Task: estimate the r²SCAN result for BAl3P4 in Cc, #9.
Answer: B–neighbour distance averaged over the 4 closest atoms 2.074 angstrom